Task: estimate the DFT (r2SCAN) result for Ca3IrO5 (Pmma, No. 51).
Answer: theoretical electronic band gap 0.0 eV

Q: What does hybrid DFT (HSE06) give for MnFe2IrO6 (Ibca, No. 73)?
A: The theoretical electronic band gap is 1.8 eV.

Q: What does r²SCAN+U give for Mn3Fe9O16 (Cm, No. 8)?
A: The theoretical electronic band gap is 0.4 eV.

Task: estimate the hybrid DFT (HSE06) result for SrI2 (P42/mnm).
Answer: theoretical electronic band gap 4.8 eV

Task: estimate the DFT (r2SCAN) result for MnCoIrSi (P4/nmm).
Answer: theoretical electronic band gap 0.0 eV

Q: What does DFT (r2SCAN) give for V5Al2C3 (R-3m, No. 166)?
A: The theoretical electronic band gap is 0.0 eV.

Q: What does hybrid DFT (HSE06) give for ZnZrN2 (Pna21, No. 33)?
A: The theoretical electronic band gap is 3.7 eV.

Q: What does r²SCAN+rVV10 give for Sr2SnC3 (Fmmm, No. 69)?
A: The theoretical electronic band gap is 0.0 eV.

Q: What does DFT (r2SCAN) give for FeAl2Ge (Pna21, No. 33)?
A: The theoretical electronic band gap is 0.0 eV.

Task: estimate the DFT (r2SCAN) result for Ca2Cu2Te3 (C2/m, No. 12).
Answer: theoretical electronic band gap 0.0 eV

Task: estimate the rev-vdW-DF2 result for PdSiS3 (Cmmm, No. 65).
Answer: theoretical electronic band gap 1.0 eV

Task: estimate the DFT (r2SCAN) result for GeTaO4 (Cmcm, No. 63).
Answer: theoretical electronic band gap 3.3 eV